| compound | symmetry | case | method | electron affinity [eV] |
|---|---|---|---|---|
| tetragonal SrSeO4 (strontium selenate) | I41/a | (001) slab, d_slab = 6.1 Å | HSE06 | 2.59 |
| Tl2CrF6 | P-3m1 | (10-11) surface, 10.4 Å film | HSE06 | 6.19 |